DFT results

cubic BAs, C(As)–C(As) complex, defect charge 0, Cs point symmetry by HSE06 at r²SCAN's lattice (remark: the structure may be metastable in r2SCAN; further local modes may be missing) -> smallest bond length r(C–B) at the defect centre (64-site cell, one-point Brillouin-zone sampling) 1.595 Å, average C–B bond length over 3 neighbors, defect's C with the longer nearest-B distance, 64-site supercell, single k-point 1.626 Å